First-principles data

With DFT (r2SCAN), we obtain for a (21-31)-oriented Cs2HfO12Te3 surface in R-3m, no. 166 (remark: may be polar) a specific surface energy of 1.19 J/m².
Calculations on IrO2 (100) on top of SiO2 (101) [I-42d] with r2SCAN+rVV10 yield a shortest distance across the interface of 1.63 Å.
With a dielectric-dependent hybrid+SOC, we obtain for AgTa0.75Sb0.25O3/KNbO3 on SrTiO3(001) a ΔEv (AgTa0.75Sb0.25O3 relative to KNbO3) of 0.436 eV, a calculated bandgap of AgTa0.75Sb0.25O3 of 3.49 eV and a calculated bandgap of KNbO3 of 2.98 eV.
Calculations on I41/a CaWO4(001) on I4/mmm BaO2(001) with r2SCAN+rVV10 with HSE06 band edges yield a ΔEv (CaWO4 relative to BaO2) of -2.52 eV and a ΔEc (CaWO4 relative to BaO2) of -0.800 eV.
Calculations on PbHf0.5Sn0.5O3/Ba0.5Pb0.5SnO3 on NdScO3(001) with a dielectric-dependent hybrid+SOC (remark: this method failed a lab check: barrier for electrons) yield a ΔEc (Ba0.5Pb0.5SnO3 relative to PbHf0.5Sn0.5O3) of -0.601 eV.
With r2SCAN+rVV10, we obtain for Ta2Si (101) on top of TiC (100) a work of separation (WoS) of 3.59 J/m², a shortest distance across the interface of 2.01 Å and a contact potential difference Φ(Ta2Si) − Φ(TiC) of -0.519 eV.
With r2SCAN+rVV10, we obtain for P4/mbm Hf3Ge2(100) on Pmc21 InGaN2(110) [wurtzite (10-10)] (remark: this method failed a lab check: work of separation) a work of separation (WoS) of 3.00 J/m².
With r2SCAN+rVV10 with HSE06 band edges, we obtain for I41/amd Mo2N(101) on Pnna BiTaO4(010) (remark: this method failed a lab check: a barrier's change between two metals on one substrate) an Ec − EF at the interface of 1.34 eV and an EF − Ev at the interface of 2.87 eV.
With r2SCAN+rVV10, we obtain for CrSBr (001) on top of PbTe (100) a work of separation (WoS) of 0.263 J/m², a shortest distance across the interface of 3.51 Å and a dipole-induced potential shift at the interface of 0.303 eV.
Calculations on Fm-3m Rh(110) on I-42d CuGaS2(110) with r2SCAN+rVV10 (remark: this method failed a lab check: work of separation) yield a work of separation (WoS) of 2.61 J/m².
Calculations on CoMoP in Pnma, no. 62 (partner: Zn(0001), face: (0 1 1)) with a learned potential, on a structure that it relaxed and DFT didn't yield a work of adhesion to Zn(0001) from a machine-learning potential (structure relaxed with the potential, not with DFT) of 2.18 J/m².
Calculations on rutile-type GeO2 (100) with a Rh (111) overlayer with r2SCAN+rVV10 (remark: this method failed a lab check: a work of adhesion's change between two substrates) yield an interfacial cleavage energy of 1.10 J/m², a W_adh (upper limit 2 × metal surface energy) of 1.10 J/m² and a contact angle θ of 126 deg.